Calculated properties

compound; symmetry; case; functional; result
FeAgCuO4; C2/c; Pb_Ag, site fraction 1/4; r²SCAN; "mean density of states in a window of roughly ±0.4 eV centred on EF 0.304 states/eV per atom; near-EF spin polarization -37.46 %; net spin magnetic moment per cell 10.95 μB; maximum atom-resolved spin moment 2.211 μB"
NiAs-type IrSn; P63/mmc; -; r²SCAN; mean density of states in a window of roughly ±0.4 eV centred on EF 0.399 states/eV per atom
Ni6AlTe2; Cm; V_Te^0 (8-fold site), calculated in a cell of 36 atoms; HSE; mean density of states in a window of roughly ±0.4 eV centred on EF 0.493 states/eV per atom
WCoNi2; I4/mmm; -; OFR2; mean density of states in a window of roughly ±0.4 eV centred on EF 0.954 states/eV per atom